First-principles data

Within r2SCAN, strontium subnitride in R-3m, #166 (on the lattice of Ca2N) is found to have a DOS near E_F (about ±0.2 eV) of 0.311 states/eV per atom, an average Fermi velocity of 4.681 10⁵ m/s, an orientationally averaged unscreened plasma frequency of 2.796 eV, a ħω_p,ab of 3.264 eV, a Drude plasma frequency for light polarized along c of 1.463 eV and a ρ × λ (directional average) of 30.58 10⁻¹⁶ Ω m². Within PBEsol, PtK2C2 in P-3m1, #164 is found to have an atomic volume of 23.4 Å³ per atom. Within PBEsol, B2 ZnAu in Pm-3m is found to have a theoretical density of 14.24 g/cc, a mean nearest-neighbor separation of 2.709 angstrom, a unit cell dimension a of 3.128 angstrom and a mean distance between the zinc site and the 8 closest atoms of 2.709 angstrom. In experiments on ZnAu (Pm-3m), a = 3.12 Å (B2). ScAlN2 in P4/nmm (+2.4% biaxial strain in the (001) plane) was studied in PET-OMat-S (machine-learned potential), where its strain energy E_s equals 12.42 meV per atom and its average in-plane normal stress (+ tensile, − compressive) equals 7.689 GPa.